Simulation summary

| crystal | space group | system | method | result |
|---|---|---|---|---|
| Fe₄PdF₁₅ | C2 | - | r²SCAN+U | net magnetic moment 0.00 μB per atom |
| Mn3Bi2 | Ibam | transition: Curie | PBE linear response | Curie-Weiss temperature by linear response -645 K |